DFT results

1. NbAsTe (C2/m), W-on-Nb substitution, substitution level 1/10: r²SCAN density of states within about 0.4 eV of the Fermi level 0.591 states/eV per atom
2. A15 IrNb3, Ga-on-Ir substitution, substitution level 1/8: HLE17 density of states within about 0.4 eV of the Fermi level 0.943 states/eV per atom
3. Au2AgIn2 intermetallic (Pmmn), neutral In-site vacancy (10-fold site), simulation box of 30 atoms: BEEF-vdW density of states within about 0.4 eV of the Fermi level 0.341 states/eV per atom
4. scandium hafnium cobalt silicide ScHf2Co4Si4 (C2/m): HISS density of states within about 0.4 eV of the Fermi level 0.307 states/eV per atom
5. MgIr2Sn2 (P2/c): GGA-PBEsol density of states within about 0.4 eV of the Fermi level 0.407 states/eV per atom
6. AuCu2Ag4In2 intermetallic (Cm): GGA-PBEsol density of states within about 0.4 eV of the Fermi level 0.286 states/eV per atom, highest zone-centre vibration of the computed cell 168.7 cm⁻¹, energy of mixing from AuAg6In2 and AuCu6In2 in the C2/m structure 35.57 meV/atom
7. Fe5CoPt2 intermetallic (I4/mmm), neutral Pt-site vacancy, simulation box of 32 atoms: SOGGA density of states within about 0.4 eV of the Fermi level 1.139 states/eV per atom, spin polarisation near the Fermi level -39.10 %, net spin moment of the cell 62.32 μB, largest spin moment on one atom 2.672 μB
8. ytterbium copper antimonide YbCuSb (P6_3/mmc), neutral Cu-site vacancy, simulation box of 24 atoms: HSE (remark: doubtful) density of states within about 0.4 eV of the Fermi level 0.285 states/eV per atom
9. Ge3Si6C (Imm2), neutral C on the Ge site (site 2 of 3), simulation box of 50 atoms: r²SCAN (remark: doubtful: the average over energy may be far from the value at the Fermi level itself, and can even change the other way) density of states within about 0.4 eV of the Fermi level 0.046 states/eV per atom
10. La3Co (Pnma): r²SCAN+SOC density of states within about 0.4 eV of the Fermi level 1.061 states/eV per atom
11. Hf2Zr3CrN6 (P-3m1), Mo substituting for Hf, 1 in 6: r²SCAN density of states within about 0.4 eV of the Fermi level 0.294 states/eV per atom, spin polarisation near the Fermi level -6.37 %, largest spin moment on one atom 2.308 μB
12. Pd3Ag2Sn intermetallic (C2/m): GGA-PBEsol density of states within about 0.4 eV of the Fermi level 0.291 states/eV per atom